DFT results

Crystal & Space group & Theory & Remark & ω_max(Γ) [1/cm] \\
\hline
Ag2TaSbO6 & R-3 & SevenNet-l3i5 (machine-learned potential) & without LO-TO splitting & 832 \\
La4PdZnO8 & C2/m & MACE-MPA-0 (machine-learned potential) & without LO-TO splitting & 712 \\